Computed values

SevenNet-0 (machine-learned potential) predicts that CdOsBr6 in R-3 has a polycrystalline shear modulus in the Voigt-Reuss-Hill approximation of 7.36 GPa, an E_Hill of 19.02 GPa, a single-crystal elastic constant C11 of 21.97 GPa, a single-crystal elastic constant C12 of 8.00 GPa, a single-crystal elastic constant C13 of 11.95 GPa and a single-crystal elastic constant C33 of 34.91 GPa. MACE-MPA-0 (machine-learned potential) gives Sc4IrCoPt2 in R-3m a polycrystalline shear modulus in the Voigt-Reuss-Hill approximation of 45.54 GPa, an E_Hill of 123.2 GPa, a single-crystal elastic constant C11 of 210.2 GPa, a single-crystal elastic constant C12 of 112.1 GPa, a single-crystal elastic constant C13 of 98.70 GPa and a single-crystal elastic constant C33 of 219.8 GPa. PET-MAD-S 1.6 (machine-learned potential) predicts that NaCaLaBr6 in P3 has a polycrystalline shear modulus in the Voigt-Reuss-Hill approximation of 15.54 GPa, an E_Hill of 40.77 GPa, a single-crystal elastic constant C11 of 52.02 GPa, a single-crystal elastic constant C12 of 23.26 GPa, a single-crystal elastic constant C13 of 30.91 GPa and a single-crystal elastic constant C33 of 51.22 GPa. PET-MAD-S 1.6 (machine-learned potential) predicts that Sc2Cu2Al in P4/mbm has a polycrystalline shear modulus in the Voigt-Reuss-Hill approximation of 30.67 GPa, an E_Hill of 81.50 GPa, a single-crystal elastic constant C11 of 116.3 GPa, a single-crystal elastic constant C12 of 58.28 GPa, a single-crystal elastic constant C13 of 69.05 GPa and a single-crystal elastic constant C33 of 91.04 GPa. MACE-MPA-0 (machine-learned potential) gives Cd2CoHgTe4 in Pmm2 a polycrystalline shear modulus in the Voigt-Reuss-Hill approximation of 14.40 GPa, an E_Hill of 38.37 GPa, an ω_max(Γ) of the simulation cell of 178.6 cm^-1, a polycrystalline Poisson's ratio ν (Hill average) of 0.333, a longitudinal wave velocity of the polycrystalline aggregate of 3.055 km/s and an aggregate shear-wave velocity VS of 1.530 km/s. MACE-MPA-0 (machine-learned potential) predicts that CrZn in P4/nmm has a polycrystalline shear modulus in the Voigt-Reuss-Hill approximation of 45.91 GPa, an E_Hill of 114.8 GPa, a single-crystal elastic constant C11 of 145.8 GPa, a single-crystal elastic constant C12 of 39.02 GPa, a single-crystal elastic constant C13 of 63.76 GPa and a single-crystal elastic constant C33 of 82.31 GPa. EAM (force field) gives TaW6Mo in P4/mmm a polycrystalline shear modulus in the Voigt-Reuss-Hill approximation of 139.5 GPa, an E_Hill of 360.1 GPa, a single-crystal elastic constant C11 of 475.6 GPa, a single-crystal elastic constant C12 of 188.9 GPa, a single-crystal elastic constant C13 of 196.9 GPa and a single-crystal elastic constant C33 of 462.1 GPa. MACE-MPA-0+D3(BJ) (machine-learned potential) predicts that C6H18N8O6S2 in P-1 has a polycrystalline shear modulus in the Voigt-Reuss-Hill approximation of 6.48 GPa, an E_Hill of 17.25 GPa and a polycrystalline Poisson's ratio ν (Hill average) of 0.332.